URhGa5 (P4/mmm): theory against experiment

Lattice constant a
- calculated, r²SCAN: 4.286 Å
- calculated, PBEsol: 4.26 Å
- measured: 4.299 Å (HoGa5Co type)

Lattice constant c
- calculated, PBEsol: 6.684 Å
- calculated, r²SCAN: 6.72 Å
- measured: 6.8 Å (HoGa5Co type)